At the LC-ωPBE-D3(BJ)/SMD//B3LYP-D4 level, rupture of the silicon–carbon bond of the low-k organosilicate model compound Si(OH)3-CH3 by the NH2O⁻ anion in an aqueous medium (extra explicit waters: 3, etchant: 1 M, mechanism: associative) (remark: this method missed its lab check; B3LYP-D4 and ωB97M-V disagree, so the saddle may be misplaced) shows a Gibbs energy barrier at 25 °C (largest rise from the reactants or any minimum reached first) of 145.6 kJ/mol and a log10 of the Eyring rate per bond in s⁻¹ (25 °C, 1 mol/L of etchant) of -12.7. According to r2SCAN-D4//ωB97X-D3(BJ), the gas-phase dissociative ionization e⁻ + WF5(OEt) → WF5 + OEt⁺ (rearranged) + 2 e⁻ (remark: not checked against measurements) has a thermochemical threshold energy at 0 K of 10.52 eV. According to DFT (r2SCAN), an interstitial Mo atom (Mo(i)) in diamond cubic Si (total magnetization (μB): 1 for q = +1, 0 for q = 0) (remark: such values missed their lab check) has an emission width at 0 K (electron capture at charge +1) of 0.10 eV. At the a collision-limit estimate on PBE0-D3(BJ) level, the gas-phase reaction SbH2I → SbH2 + I (remark: not checked against measurements) shows a log10 of an upper bound on the high-pressure rate constant in s⁻¹ (200 °C) of -7.5, a log10 of an upper bound on the high-pressure rate constant in s⁻¹ (300 °C) of -3.5 and a log10 of an upper bound on the high-pressure rate constant in s⁻¹ (400 °C) of -0.7. According to DFT (r2SCAN), the 12 O atoms (those within 4 Å of the defect) at an O vacancy (charge 0; the missing O was bonded to 1 In and 2 Ga; nearest metals Ga at 1.7 Å, In at 1.9 Å, Ga at 2.4 Å, In at 3.3 Å and Ga at 3.4 Å) in InGaZnO4 (amorphous, quench rate = 3 K/ps) (remark: not checked against measurements; a learned potential made the glass) has a mean initial-state O 1s binding-energy shift (relative to the same atoms without the defect) of 0.00 eV. At the PBEsol on r2SCAN+rVV10 geometries level, a wurtzite Al0.67Sc0.33N(0001) capacitor with short-circuited Al(111) electrodes (film: 16 cation layers, single domain, alloy ordering: zigzag minority-cation chains, electrodes: FCC Al strained to film, interfaces: abrupt) (remark: the same calculation in r2SCAN+rVV10 missed its lab check; an electrode reconstructed; includes any change in the interface's bonding) shows a change in the electron barrier on polarization switching (pointing away from the electrode minus toward it) of -0.17 eV. According to PBE0-D3(BJ)/SMD//B3LYP-D4, the cleavage of the Si–Si bond in the Si cluster model Si(OH)3-SiH3 by aqueous OH⁻ (1 further explicit water, etchant at 1 mol/L, associative path) (remark: this method missed its lab check; with so few waters the separated reactants lie too high, so the etchant seems too reactive) has a Gibbs energy of the product complex relative to the separated reactants (25 °C) of -121.8 kJ/mol. According to LC-ωPBE-D3(BJ)/SMD//B3LYP-D4, the aqueous reaction H3FO6Si4 (SMILES F[Si]12O[SiH]3O[SiH](O[SiH](O3)O1)O2) + H2O → H5FO7Si4 (SMILES O[SiH]1O[SiH]2O[SiH](O1)O[Si](O)(F)O2) (purely implicit solvation in pure water, undissociated molecules at 1 M) (remark: checked against only a few measurements) has a Gibbs energy of reaction at 25 °C of -59.0 kJ/mol. According to TASK on r2SCAN+rVV10 geometries, 2H-MoSe2 (space group P63/mmc) with N replacing 2.08% of the Se atoms (6.7×10²⁰ cm⁻³) (layered crystal in bulk form, neutral dopant superlattice, r2SCAN+rVV10 cell parameters of the undoped host, SOC excluded) (remark: not checked against measurements; its carriers are neither clearly free nor bound) has a magnetic moment per dopant of 0.60 μB, a magnetic moment on N of 0.11 μB and a magnetic moment on N's neighbors of 0.03 μB. According to scalar-relativistic MP2, an isolated pair of neutral S and W atoms (lowest electronic state found, relative to the separate atoms) (remark: not checked against measurements; lacks spin-orbit coupling, which matters here) has an interaction energy (1.5 Å apart) of 7.475 eV and an interaction energy (1.6 Å apart) of 2.016 eV. According to RPBE//rev-vdW-DF2, CHCHCC(C)O* dissociation to CCHCC(C)O* + H* at the (211) surface of iridium (remark: not checked against measurements) has a reaction energy (each species adsorbed separately) of 0.16 eV. According to r2SCAN+rVV10, 8L WS2 (AbA BcB CaC AbA BcB CaC AbA BcB stacking) (stacking listed bottom to top, anions in uppercase) (remark: not checked against measurements) has a mean electrostatic potential at layer 8's atoms minus layer 7's (from the bottom) of -60.6 mV and an electron transfer upward from layer 7 to layer 8 of 1.79 ×10¹² cm⁻². According to r2SCAN+rVV10, an unsupported (11-20) nanosheet of 10 cation layers taken from the wurtzite polymorph of GaN (P6_3mc) (29 Å² surface cell, 4 H2O added to each of the top and bottom faces) (remark: this method missed its lab check) has a surface energy (mean of both faces, relative to the crystal and free H2O at 0 K) of -1.6 J/m² and an energy change from the bare film (per H2O taken up, negative if favorable) of -1.677 eV. According to r2SCAN-D4//ωB97X-D3(BJ), the gas-phase ion-pair formation e⁻ + c-C5F10 → C5F9⁺ (SMILES F[C]1C(F)(F)C(F)(F)C(F)(F)C1(F)F) + F⁻ + e⁻ (parent molecule: decafluorocyclopentane) (remark: not checked against measurements) has a thermochemical threshold energy at 0 K of 11.42 eV. According to ωB97M-V//PBE0-D3(BJ), the gas-phase reaction [BiBr3]2 → 2 BiBr3 (remark: not checked against measurements) has a dissociation enthalpy at 298 K of 45.8 kJ/mol, a Gibbs energy of reaction at 298 K and 1 bar of -4 kJ/mol, a Gibbs energy of reaction at 500 K and 1 bar of -43 kJ/mol and a Gibbs energy of reaction at 700 K and 1 bar of -83 kJ/mol. At the B2GP-PLYP-D3(BJ)//ωB97X-D3(BJ) level, the reaction TeO2(OH)(g) + e⁻ → TeO2(g) + OH⁺(g) + 2e⁻ (remark: not checked against measurements) shows a thermochemical threshold energy at 0 K of 14.21 eV.